DFT results

Within ωB97X-D3(BJ), the transition state of the gas-phase abstraction MoO2(acac)2 + CH3 → MoO2(CH3C(O)CHC(CH2)O)(acac) + CH4 (doublet path; acac: acetylacetonate) is found to have a C-H distance (breaking bond) of 1.29 Å, a C-H Mayer bond order (breaking bond) of 0.56, a C-H distance (forming bond) of 1.41 Å and a C-H Mayer bond order (forming bond) of 0.48.

Within HSE06 on r2SCAN geometries, an O atom (bonded to 2 In and 1 Ga; 2.96 Å from the defect) at interstitial H (charge -1; as H on metal; nearest metals Zn at 1.8 Å, In at 1.8 Å, Zn at 3.2 Å, Ga at 3.4 Å and Ga at 3.7 Å) in amorphous oxide with a metal composition of In:Ga:Zn = 4:1:1 (remark: such values missed their lab check; a learned potential made the glass; usually not the lowest form at this charge; includes a lasting rearrangement of the glass) is found to have a quadrupole coupling C_Q of ¹⁷O of 6.19 MHz.

MgZnO2:Mo (Pmc2₁, No. 26) with Mo substituting for 3.12% of the Mg (6.6×10²⁰ cm⁻³) (ordered alloy, periodic array of neutral dopants, at the undoped r2SCAN lattice, site symmetry 1, no spin-orbit coupling) was studied in LAK on r2SCAN geometries (remark: not checked against measurements; another form is close in energy, and other methods may prefer it), where its Fermi level above the conduction band edge equals 0.698 eV.

Within LC-ωPBE-D3(BJ)/SMD//B3LYP-D4, the aqueous cleavage of the Ge-H bond of Ge(GeH3)(SiH3)2-H (a cluster model of SiGe) by water (3 further explicit waters, in pure water, direct path with no adduct) (remark: this method missed its lab check) is found to have a Gibbs energy of the reactant complex relative to the separated reactants (25 °C) of 19.6 kJ/mol, a Gibbs energy of the transition state relative to the separated reactants (Ge-O forms, Ge-H breaks and H transfer, 25 °C) of 197.0 kJ/mol and a Gibbs energy of the product complex relative to the separated reactants (25 °C) of 31.5 kJ/mol.

Within rev-vdW-DF2, an ordered monolayer of the carboxylic acid C12H22O2 (R-COOH → RCOO* + ½ H2, R = undec-10-enyl) on pristine (0001) facet of Ru (4.54 molecules per nm², 2 per cell) (remark: this kind of calculation missed its lab check; such tilts were far too large) is found to have a mean tilt of the tails from the surface normal of 40.5 degrees.

Within ωB97M-V/SMD//B3LYP-D4, [SiH2(OH)(BH3)]⁻ + HOCl → [SiH2(OH)(OBH3)]⁻ + HCl (in water) (undissociated molecules at 1 mol/L in pure water, no explicit solvent) (remark: checked against only a few measurements; continuum solvation is poor at so high a charge) is found to have a Gibbs energy of reaction at 25 °C of -392.5 kJ/mol and an electronic energy of reaction of -402.9 kJ/mol.

Within PBEsol (partly with r2SCAN force constants) + T-matrix, P-site H in zincblende aluminum phosphide (charge +2, H relaxed off the site) (remark: not checked against measurements; the defect's scattering is probably a little low; a charged defect's resonance can depend on the cell's size) is found to have a lowest resonant phonon-scattering frequency (sharp or broad, from the scattering phase shifts) of 6.3 THz.

Within r2SCAN meta-GGA, Ni migration by the vacancy mechanism in NbSi2 (P6222) (on Nb's site, paired with a vacancy of Nb, rich limits set by the pure elements or spontaneous vacancies, ignoring other compounds) (remark: this method missed its lab check; an upper bound; diffusion in real samples may be far faster) is found to have an activation energy of diffusion with equilibrium vacancies (Nb-rich) of 8.30 eV and an activation energy of diffusion with equilibrium vacancies (Si-rich) of 6.69 eV.

The reaction N2H4(g) + C2H5* → N2H3* + C2H6(g) (exchange with a surface group; the molecule's H atom bonds to the surface group's C atom, and the rest of the molecule stays on the surface) at a surface Ga atom on otherwise clean GaN(11-20) (a neighbouring N bears H, 1.14 nm² cell) was studied in transition-state theory on RPBE//r2SCAN+rVV10 (remark: not checked against measurements), where its log10 of the rate constant of crossing the barrier in s⁻¹ (from the adsorbed state, 700 °C) equals 4.9, its log10 of the rate constant of crossing the barrier in s⁻¹ (from the adsorbed state, 900 °C) equals 6.3 and its log10 of the rate constant of crossing the barrier in s⁻¹ (from the adsorbed state, 1100 °C) equals 7.4.

Within LAK on r2SCAN geometries, a Zn atom (bonded to 4 O; 3.24 Å from the defect) at an O vacancy holding one H (charge -1; as H on metal; the missing O was bonded to 4 Zn; nearest metals Zn at 1.7 Å, Zn at 2.0 Å, Zn at 2.3 Å, Zn at 2.7 Å and Zn at 3.3 Å) in amorphous Ga-Zn-O with Ga:Zn = 1:2 (remark: such values missed their lab check; a learned potential made the glass; it may ionize in a larger cell; metals trap two of the electrons, and in HSE06 such forms are almost never as stable as charge +1; includes a lasting rearrangement of the glass) is found to have a quadrupole coupling C_Q of ⁶⁷Zn of 29.0 MHz.

A Zn atom (bonded to 4 O; 3.18 Å from the defect) at an O vacancy (charge +2; the missing O was bonded to 1 Ga and 3 Zn; nearest metals Zn at 2.0 Å, Zn at 2.0 Å, Ga at 2.2 Å, Zn at 2.8 Å and Ga at 3.0 Å) in amorphous oxide with a metal composition of In:Ga:Zn = 1:3:6 was studied in LAK on r2SCAN geometries (remark: such values missed their lab check; a learned potential made the glass; includes a lasting rearrangement of the glass), where its quadrupole coupling C_Q of ⁶⁷Zn equals -19.2 MHz.

Within r2SCAN+rVV10, the band of the O-H stretch of weakly hydrogen-bonded OH bonded to Si (the higher in wavenumber of 2 such; 2 modes per cell) at the reacting site before the step O-H* + Hf(NEtMe)4 → O-Hf(NEtMe)3* + HNEtMe on α-cristobalite SiO2(101) with 4.9 single silanols per nm² (1.6 nm² cell) (remark: not checked against measurements) is found to have an infrared intensity (per cell, field normal to the surface) of 8.9 km/mol.